{"compound": "RhCp(CO)2 adsorbed on Rh(111) precovered with 5.7 NH per nm²", "system": "slab area 1.57 × 10⁻¹⁴ cm² per cell", "method": "rev-vdW-DF2", "nearest-neighbour distance from adsorbate Rh to surface Rh [Å]": 2.70, "minimum adsorbate–surface C–Rh distance [Å]": 1.95, "longest intra-adsorbate Rh-C bond length [Å]": 2.38, "longest C–C bond in the adsorbed species [Å]": 1.44, "C–O bond distance in the adsorbate [Å]": 1.19}